a-InGaZnO4 (low density, 5.53 g/cc), O atom (neighbours Ga at 1.86 Å (which has 4 O), Ga at 1.89 Å (3 O), Zn at 2.11 Å (3 O), Zn at 2.11 Å (4 O); 3.13 Å from the defect) at an O vacancy holding one H (charge -1; as H on metal; the missing O was bonded to 3 In and 1 Ga; nearest metals Ga at 1.9 Å, In at 2.6 Å, In at 2.7 Å, In at 3.1 Å and Ga at 3.2 Å) by LAK on r2SCAN geometries (remark: such values missed their lab check; a learned potential made the glass; metals trap two of the electrons, and in HSE06 such forms are almost never as stable as charge +1; includes a lasting rearrangement of the glass) → ¹⁷O quadrupole coupling C_Q (eQV_zz/h) 3.63 MHz, quadrupolar asymmetry 0.63